Computed values

Within r²SCAN, the (1 1 1) surface plane of AlN (F-43m) (Al atom 0.41 Å below the topmost atom on the N-terminated side of a relaxed 20.2 Å thick (1×1) slab, other side Al-terminated, cleaved between planes 1.89 Å apart) (remark: may depend on the slab's thickness) is found to have an out-of-plane displacement Δz from the bulk site (positive outward) of 0.00 angstrom, an in-plane shift Δr∥ from the bulk lattice site of 0.00 angstrom, a q_Bader of 2.41 e, a closest Al-N contact of 1.829 angstrom and a local magnetic moment of 0.02 μ_B.